According to r2SCAN+rVV10, t-HfO₂(100) on an InP(110) substrate has an ideal work of separation of 0.738 J m⁻², a shortest nearest-neighbour distance across the interface of 2.07 angstrom and an interfacial dipole shift of -1.57 eV. At the r2SCAN+rVV10 level, Ti₂AlC(0001) on a zinc-blende BN(111)B substrate, lattice match 3 (remark: this method failed a lab check: work of separation) shows an ideal work of separation of 4.58 J m⁻². At the r2SCAN+rVV10 level, Al₅C₃N(0001) on a Ca₂AsI(0001) substrate shows an ideal work of separation of 0.187 J m⁻², a shortest nearest-neighbour distance across the interface of 3.25 angstrom and an interfacial dipole shift of 0.190 eV. According to r2SCAN+rVV10, Fm-3m LiF(100) on Pca21 Bi2MoO6(100), fit 2 has an ideal work of separation of 0.490 J m⁻², a shortest nearest-neighbour distance across the interface of 1.98 angstrom and an interfacial dipole shift of -0.771 eV.